Compound	Theory	Al-C bond length within the adsorbate [Å]	Longest Al-Cl bond length within the adsorbate [Å]
AlCpCl2 adsorbed on Al/Co-terminated CoAl(110)	rev-vdW-DF2	2.14	2.31